{"compound": "amorphous indium-gallium oxide (1:2 In:Ga)", "system": "H atom (of a hydroxyl; nearest O at 0.982 and 2.06 Å; its O has Ga at 1.94 Å (which has 4 O), Ga at 2.04 Å (6 O), In at 2.46 Å (3 O)) at interstitial H (charge -1; as a hydroxyl; nearest metals Ga at 2.5 Å, Ga at 2.6 Å, In at 2.9 Å, In at 3.1 Å and Ga at 3.3 Å)", "method": "HSE06 on r2SCAN geometries", "remark": "such values missed their lab check, which had only other elements; a learned potential made the glass; it may ionize in a larger cell; metals trap two of the electrons, and in HSE06 such forms are almost never as stable as charge +1", "²H QCC (C_Q) [MHz]": 0.250, "ηQ": 0.03}
{"compound": "amorphous phase of In-Ga-Zn-O with 1:1:4 cation stoichiometry", "system": "H atom (of a hydroxyl; nearest O at 0.995 and 1.67 Å; its O has Zn at 2.03 Å (which has 4 O), Zn at 2.12 Å (5 O), In at 2.14 Å (5 O)) at interstitial H (charge +1; as a hydroxyl; nearest metals Zn at 2.4 Å, Zn at 2.4 Å, Zn at 2.4 Å, Zn at 2.6 Å and In at 2.7 Å)", "method": "r²SCAN", "remark": "such values missed their lab check, which had only other elements; a learned potential made the glass; includes a lasting rearrangement of the glass", "²H QCC (C_Q) [MHz]": 0.202, "ηQ": 0.05}